When the (010) face of La-Ni-Ga compound La₂Ni₂Ga (C2/c) (slab thickness = 5.5 Å) is calculated with GGA-PBEsol, the electron work function is 2.71 eV.
When a (110) slab of Ti-Ta-Ru-Al compound TiTa₂Ru₄Al (slab thickness of about 9 Å) is calculated with SOGGA, the electron work function is 4.60 eV.
When the (110) surface of TiPd2In (Fm-3m) (4.5 Å film) is calculated with MS-B86bl, the electron work function is 4.15 eV.
We ran HSE on the (110) face of Fe-Co-Ni compound FeCoNi₄ (Pmm2) (slab thickness = 4.0 Å) and found that its electron work function is 4.36 eV.
When a (100) slab of Pd-Ag-Sn compound PdAg₄Sn (approximately 9 Å thick, indexed in the ordered unit cell, with Cu on the outermost Ag sites) is calculated with TM, the electron work function is 4.73 eV.
We ran r²SCAN+D3(BJ) on the (100) surface of CaRh2GeP (I4mm) (4.0 Å film) and found that its electron work function is 4.11 eV.
When the (100) face of Mg-La-Y compound Mg₅LaY₂ (I4/mmm) (slab thickness = 13.2 Å) is calculated with HSE, the electron work function is 3.47 eV.
When the (110) surface of Fe3Pt2Ni5 (P4/mmm) (5.5 Å film) is calculated with r²SCAN, the electron work function is 4.85 eV.
We ran r²SCAN on the (10-10) surface of Mg3La3Ir2Au (P-62m) (13.1 Å film) and found that its electron work function is 2.33 eV.
We ran MS0 on the (101̄1) face of Pd-Au-Zn compound PdAu₂Zn₂ (R3̄m) (slab thickness = 10.8 Å) and found that its electron work function is 4.22 eV.
When the (110) face of Ru-Ni compound RuNi₈ (I4/mmm) (slab thickness = 10.5 Å) is calculated with r²SCAN, the electron work function is 4.76 eV.
When the (112̄0) face of Ba-Au-Ga compound BaAuGa₂ (R3̄m) (slab thickness = 8.8 Å) is calculated with HSE, the electron work function is 2.87 eV.
We ran HSE on the (110) surface of HfZr3NbN5 (I4mm) (4.5 Å film) and found that its electron work function is 2.50 eV.
When the (001) face of Ca-Mg-Cu compound CaMg₂Cu₂ (C2/m) (slab thickness = 10.0 Å) is calculated with r²SCAN+D3(BJ), the electron work function is 3.32 eV.
When the (11-20) surface of AuSn2Sb (R-3m) (4.2 Å film) is calculated with TM, the electron work function is 4.53 eV.
We ran LDA on the (100) face of Ba-Pd-Ag compound BaPd₂Ag₄ (I4/mmm) (slab thickness = 3.5 Å) and found that its electron work function is 4.68 eV.
We ran r²SCAN+SOC on the (110) face of Zr-Pt-Zn compound ZrPtZn₂ (F4̄3m) (slab thickness = 6.7 Å) and found that its electron work function is 4.10 eV.
We ran GGA-PBEsol on the (112̄0) face of LiCeCu₂P₂ (lithium cerium copper phosphide) (P3̄m1) (slab thickness = 5.9 Å) and found that its electron work function is 3.65 eV.
We ran MS-B86bl on a sheet of Ag2TcBr6 and found that its electron work function is 5.73 eV.
We ran HSE on the (101̄0) face of Mg-Pd-Ga-Al compound Mg₃PdGa₂Al₃ (P6̄2m) (slab thickness = 17.8 Å) and found that its electron work function is 4.03 eV.
When the (110) face of La₂InGe (lanthanum indium germanide) (Amm2) (slab thickness = 9.4 Å) is calculated with r²SCAN+SOC, the electron work function is 3.25 eV.
When a sheet of PdTa2Te6 (C2/m) (1 layer) is calculated with rVV10, the electron work function is 4.81 eV.
When the (110) face of half-Heusler VRuSb (slab thickness = 12.7 Å) is calculated with GGA-PBEsol, the electron work function is 4.36 eV.
We ran GGA-PBEsol on the (110) face of Ta-Nb-Rh compound Ta₃Nb₄Rh (P4/mmm) (slab thickness = 6.9 Å) and found that its electron work function is 4.60 eV.